Computed values

With r2SCAN, we obtain for ZrCuAl2 (R-3m) a states at the Fermi level per eV per atom of its element (Zr 4d) of 0.62, a states at the Fermi level per eV per atom of its element (Cu 3d) of 0.066 and a states at the Fermi level per eV per atom of its element (Al 3p) of 0.11.
With r2SCAN+rVV10, we obtain for K4SnGeSe6 (P1) an energy above hull of 6 meV/atom, a cohesive energy of 3.31 eV/atom, a density of 3.59 g/cm³ and a formation energy with spin-orbit coupling of -1.024 eV/atom.
Calculations on CsCaCuBr4 (No. 11) with r2SCAN+rVV10 yield a nearest neighbours (Cu–Br) of 2.40 Å, a nearest neighbours (Ca–Br) of 2.83 Å and a nearest neighbours (Cs–Br) of 3.39 Å.
With r2SCAN shifted to the HSE06 gap, we obtain for KTaMoO6 (No. 143) a refractive index at 589 nm (across c) of 2.12 and a refractive index at 589 nm (along c) of 1.86.